Computed values

MnZnTe2 (P-4m2)
functional: PBEsol
lattice constant a: 4.271 Å
lattice constant c: 6.184 Å

orthorhombic Fe2OSe (#65), chlorine at the oxygen position, 1 out of 8
functional: PBEsol
lattice constant a: 5.628 Å
lattice constant b: 5.538 Å
lattice constant c: 3.459 Å
mean distance from the doped site to its 4 nearest neighbours: 2.248 Å
change in volume per atom: 2.253 %

orthorhombic ordered Sn0.5Si0.5O2 (#65)
functional: r2SCAN
lattice constant a: 6.255 Å
lattice constant b: 6.427 Å
lattice constant c: 2.950 Å

cubic NaPF6 (#225)
functional: PBEsol
lattice constant a: 7.819 Å
density: 2.333 g/cm³
mean distance to the nearest neighbour: 1.708 Å
shortest distance between two atoms: 1.625 Å
observed: a = 7.61 Å (cubic), density = 2.505 g/cm³ (cubic)

rhombohedral ordered MnSi0.75Ge0.25 (#146), arsenic at the silicon position, 16.7% As doping
functional: PBEsol
lattice constant a: 6.389 Å
lattice constant c: 7.896 Å
mean distance from the doped site to its 13 nearest neighbours: 2.621 Å
change in volume per atom: 1.203 %

marcasite-type RuSb2, iridium at the ruthenium position, -2.4% biaxial strain in the (001) plane, 1/8 doping
functional: PBE
lattice constant a: 5.874 Å
lattice constant b: 6.581 Å
lattice constant c: 3.300 Å
mean distance from the doped site to its 6 nearest neighbours: 2.650 Å
change in volume per atom: 0.830 %

monoclinic TiHfMgO5 (#12)
functional: PBEsol
lattice constant a: 10.03 Å
lattice constant b: 3.863 Å
lattice constant c: 10.17 Å
density: 5.576 g/cm³
mean distance to the nearest neighbour: 1.946 Å
β of the conventional cell: 91.83 °

hexagonal AlRhO3 (#194), nitrogen at the oxygen position (4-fold site), 5.56% N doping
functional: PBEsol
lattice constant a: 3.121 Å
lattice constant c: 11.75 Å
mean distance from the doped site to its 4 nearest neighbours: 1.995 Å
change in volume per atom: 0.319 %